Crystal	Symmetry	System	Theory	Energy of formation [eV]
Nb$_{2}$CO$_{2}$Se	P2$_{1}$, no. 4	$\mathrm{V_{Nb}}$[0] (next to 1 C and 3 O), vs. pure elements, 24 atoms/cell	DFT (PBEsol)	4.4
Ge$_{2}$SiN$_{4}$	P2$_{1}$/m, no. 11	$\mathrm{Si_{Ge}}$[0] (site 2 of 2), vs. pure elements, 28 atoms/cell	DFT (r2SCAN)	-2.6